InGeTe3 (No. 148), free-standing 2D crystal, number of layers: 2
functional: r2SCAN+D3(BJ)
CBM depth below vacuum: 4.36 eV

Ag2CuSiS4 (No. 82)
functional: DFT-HSE06
remark: doubtful: the average over energy may be far from the value at the Fermi level itself, and can even change the other way
DOS within ~0.4 eV of E_F: 0.508 states/eV per atom

ordered TaW0.5Mo0.5Se4 (No. 1)
functional: DFT-HSE06
DOS within ~0.4 eV of E_F: 0.339 states/eV per atom

NaScAs2O7 (C2)
functional: DFT-PBEsol
computed band gap: 3.57 eV

half-Heusler TiPtGe, molybdenum replacing germanium, 1 of 8 replaced
functional: DFT-r2SCAN
unit-cell edge length a: 5.979 angstrom
mean distance between the dopant and its 4 nearest neighbours: 2.572 angstrom
atomic volume change ΔΩ/Ω_0: 1.617 %

Sc4AgCu2Al (R-3m), neutral Sc vacancy (8-fold site), 32-atom cell, from the pure elements
functional: DFT-HSE06
remark: doubtful: it includes the strain energy of another functional's geometry
ΔE_f: 2.24 eV

NbWMoSe6 (No. 8), free-standing 2D crystal, 1L
functional: optB88-vdW
DOS within ~0.2 eV of E_F: 0.512 states/eV per atom

Al2B5N7 (No. 5), lead replacing aluminum, 1 of 6 replaced
functional: r2SCAN+rVV10
ΔE_sub: 10.30 eV

PdIn (No. 12)
functional: DFT-r2SCAN
DOS within ~0.4 eV of E_F: 0.352 states/eV per atom

VGaO3 (No. 63), (0 1 0) face, film thickness 18.1 Å
functional: DFT-PBEsol
remark: not the ground state
WF: 3.34 eV

Mg3La (No. 194), (0001) face, film thickness 10.5 Å
functional: vdW-DF-C09
WF: 2.61 eV

Cr23C6 (No. 225), cadmium replacing chromium (4-fold site), 1 of 23 replaced
functional: TPSS
DOS within ~0.4 eV of E_F: 0.885 states/eV per atom